When SiCl2F3I in Cmce is calculated with rVV10, the harmonic mean of the directional hole effective masses is 1.329 m0. We ran LAK on In3GaGe4O14 in R-3m and found that its harmonic mean of the directional hole effective masses is 2.330 m0. We ran LDA+U on cesium orthovanadate (Cs3VO4) in Imm2 (remark: doubtful) and found that its harmonic mean of the directional hole effective masses is 4.118 m0. We ran PBEsol+D3 on zinc metasilicate (ZnSiO3) in R32 (under biaxial strain of -1% in the (0001) plane) (remark: doubtful) and found that its harmonic mean of the directional hole effective masses is 1.271 m0. When SrCa2PbTe4 in P2/m is calculated with DFT-r2SCAN (remark: doubtful), the harmonic mean of the directional hole effective masses is 0.692 m0. When La6UO12 in R-3 is calculated with DFT-PBEsol, the harmonic mean of the directional hole effective masses is 3.914 m0. We ran SCAN+rVV10 on copper(I) cyanide (CuCN) in P6mm (under biaxial strain of -1.2% in the (11-20) plane) and found that its harmonic mean of the directional hole effective masses is 1.978 m0, its strain energy is 5.545 meV atom⁻¹ and its average in-plane stress (tensile positive) is -4.870 GPa. When SrSn2Se3 in Immm is calculated with mBJ, the harmonic mean of the directional hole effective masses is 0.176 m0. We ran DFT-r2SCAN on Na3ClBr2 in P-3m1 and found that its harmonic mean of the directional hole effective masses is 1.178 m0, its polycrystalline shear modulus in the Voigt-Reuss-Hill approximation is 14.54 GPa, its Young's modulus E in the Hill approximation is 36.27 GPa, its single-crystal elastic constant C11 is 42.27 GPa and its single-crystal elastic constant C12 is 13.47 GPa. We ran MS-PBEl on lithium disulfide (LiS) in P63/mmc (under biaxial strain of +3% in the (0001) plane) and found that its harmonic mean of the directional hole effective masses is 1.014 m0, its strain energy is 7.933 meV atom⁻¹ and its average in-plane stress (tensile positive) is 2.491 GPa. When carbon dioxide-III (at a pressure of 4 GPa) is calculated with r2SCAN+D3(BJ), the harmonic mean of the directional hole effective masses is 2.181 m0. We ran DFT-r2SCAN on lead hexafluorozirconate (PbZrF6) in Cmme and found that its harmonic mean of the directional hole effective masses is 0.929 m0 and its 50th-percentile optical transition energy is 9.531 eV. When SbGaF6 in R-3 is calculated with DFT-HSE06 (remark: doubtful), the harmonic mean of the directional hole effective masses is 1.486 m0. When LaAuS2 in Pnnm is calculated with DFT-r2SCAN (remark: doubtful), the harmonic mean of the directional hole effective masses is 0.808 m0. When K4CuBr5 in R3m is calculated with DFT-PBEsol, the harmonic mean of the directional hole effective masses is 2.561 m0. We ran DFT-PBEsol on BaAl4O7 in C2/c (under uniaxial strain of +3.6% in the [001] direction, other dimensions fixed) (remark: doubtful) and found that its harmonic mean of the directional hole effective masses is 1.977 m0. When CTe14 in R-3m is calculated with r2SCAN-L, the harmonic mean of the directional hole effective masses is 1.144 m0. When NaC9H7O7 in P-1 (under uniaxial strain of -1.5% in the [001] direction, other dimensions fixed) is calculated with DFT-PBEsol (remark: doubtful: the cell isn't fully relaxed), the harmonic mean of the directional hole effective masses is 2.602 m0, the strain energy is 0.509 meV atom⁻¹ and the uniaxial stress σ (positive in tension) is -0.890 GPa. We ran DFT-r2SCAN on Na2YBiO4 in P2/m and found that its harmonic mean of the directional hole effective masses is 1.048 m0. We ran DFT (LDA) on HfTiFe3Sb2 in R3m and found that its harmonic mean of the directional hole effective masses is 0.599 m0. When CuCNSe in P63mc is calculated with DFT-PBEsol, the harmonic mean of the directional hole effective masses is 0.515 m0, the polycrystalline shear modulus in the Voigt-Reuss-Hill approximation is 14.85 GPa, the Young's modulus E in the Hill approximation is 40.35 GPa, the single-crystal elastic constant C11 is 52.65 GPa and the single-crystal elastic constant C12 is 32.00 GPa. When MgAgCl3 in P21/m is calculated with DFT-PBEsol (remark: doubtful), the harmonic mean of the directional hole effective masses is 1.869 m0. We ran r2SCAN+D4 on C2H4S2 in Pna21 (+2.25% [010]/[100] shear strain) and found that its harmonic mean of the directional hole effective masses is 2.879 m0 and its shear component of the stress tensor is 0.045 GPa. We ran r2SCAN+D3(BJ) on CH3N3O2S in P-1 (remark: doubtful) and found that its harmonic mean of the directional hole effective masses is 4.454 m0. We ran DFT-PBEsol on Pb7Se3Te4 in R-3m (remark: doubtful) and found that its harmonic mean of the directional hole effective masses is 0.105 m0. We ran DFT-r2SCAN on chalcopyrite-type zinc silicon phosphide (-2.4% (110) biaxial strain, out-of-plane dimension fixed) and found that its harmonic mean of the directional hole effective masses is 0.288 m0, its strain energy is 16.62 meV atom⁻¹ and its average in-plane stress (tensile positive) is -6.166 GPa. Measurements on unstrained ZnSiP2 (I-42d) find a hole mass of 0.4 m_e (300 K, Hall effect). When C4H10NO5Re in Pca21 (at 1.5 GPa) is calculated with r2SCAN+D3(BJ) (remark: doubtful), the harmonic mean of the directional hole effective masses is 6.946 m0. We ran HSE06+D3 on C6H4N2O in P21/c (at a pressure of 2 GPa) (remark: doubtful) and found that its harmonic mean of the directional hole effective masses is 3.324 m0. When CdAt2 in I-42d is calculated with r2SCAN+rVV10, the harmonic mean of the directional hole effective masses is 0.598 m0. When C10H12O8 in P-1 is calculated with DFT (LDA) (remark: doubtful), the harmonic mean of the directional hole effective masses is 5.512 m0. When trigonal selenium in P3121 is calculated with MS2, the harmonic mean of the directional hole effective masses is 0.420 m0. When it is measured, the hole mass is 1.4 m_e (trigonal, density-of-states). We ran HLE16 on C2N2Te in Cmce (at 3 GPa) and found that its harmonic mean of the directional hole effective masses is 1.391 m0.